Simulation summary

With DFT-r2SCAN, we obtain for Li6RbSe3 (R-3m) a net moment of 0.00 μB/atom. Calculations on AlCuHf (Cmcm) with DFT-r2SCAN yield a net moment of 0.30 μB/atom. With DFT-PBE, we obtain for SnInKS4 (P2/m) a net moment of 0.00 μB/atom. Calculations on AlAsO4 (Pbcn) with DFT-r2SCAN yield a net moment of 0.00 μB/atom.